gaseous Te(SiMe3)2, name: bis(trimethylsilyl)tellurium by binary-encounter-Bethe (BEB) theory on Hartree-Fock orbitals with an ωB97M-V threshold (remark: this method missed its lab check) => peak value of the total electron ionisation cross-section Q_ion 29.3 Å²